Simulation summary

Task: estimate the HSE06 result for RbSeO₄ (space group P1̄, triclinic).
Answer: lowest optical phonon frequency at Γ (imaginary shown as negative) 41.36 cm-1

Task: estimate the r2SCAN result for Pb₄SSe₂Te (space group Cmmm, orthorhombic).
Answer: lowest optical phonon frequency at Γ (imaginary shown as negative) 15.77 cm-1

Task: estimate the HISS result for NaICl (space group P1, triclinic).
Answer: lowest optical phonon frequency at Γ (imaginary shown as negative) 17.92 cm-1

Task: estimate the r2SCAN result for Sn₄CuPd₂ (space group R3̄m, rhombohedral) (+1.6% biaxial strain in the (10-10) plane, other dimensions held).
Answer: lowest optical phonon frequency at Γ (imaginary shown as negative) 46.25 cm-1

Q: What does r2SCAN give for Nb₂C (space group P3̄m1, trigonal) (-3.6% uniaxial strain along [0001])?
A: The lowest optical phonon frequency at Γ (imaginary shown as negative) is 154.9 cm-1.

Q: What does PBEsol give for Zn2SeTe (space group Pmm2)?
A: The lowest optical phonon frequency at Γ (imaginary shown as negative) is 39.13 cm-1, the mean phonon thermal conductivity κph at a temperature of 300 K is 9.622 W/m-K and the mean phonon thermal conductivity κph at 300 K, excluding phonon-isotope scattering is 9.934 W/m-K.

Task: estimate the PET-OMAD-S (machine-learned potential) result for AuPdZr₄ (space group I422, tetragonal) (on the lattice of Zr4PdCu).
Answer: lowest optical phonon frequency at Γ (imaginary shown as negative) 64.21 cm-1

Q: What does r2SCAN give for CoCrGe (space group P6₃/mmc, hexagonal)?
A: The lowest optical phonon frequency at Γ (imaginary shown as negative) is 36.35 cm-1.

Q: What does PET-OMAD-S (machine-learned potential) give for GaB₃Sb₂As₂ (space group Cm, monoclinic) (+2% uniaxial strain along [010], other dimensions held)?
A: The lowest optical phonon frequency at Γ (imaginary shown as negative) is 68.93 cm-1.

Task: estimate the r2SCAN result for InGaAl2N4 (space group I-42m) (+2.4% biaxial strain in the (001) plane, other dimensions held).
Answer: lowest optical phonon frequency at Γ (imaginary shown as negative) 173.2 cm-1

Q: What does PET-OMat-S (machine-learned potential) give for D022 Pt₃V?
A: The lowest optical phonon frequency at Γ (imaginary shown as negative) is 101.1 cm-1.

Task: estimate the rVV10 result for MoTiSSe₃ (space group P3m1, trigonal) (+1.6% biaxial strain in the (0001) plane).
Answer: lowest optical phonon frequency at Γ (imaginary shown as negative) 22.87 cm-1